At the r²SCAN level, ScPd2Zn intermetallic (No. 139) shows a reflectance (λ = 450 nm) of 47 %, a reflectance (λ = 550 nm) of 47 %, a reflectance (λ = 633 nm) of 54 % and a reflectance (λ = 650 nm) of 56 %.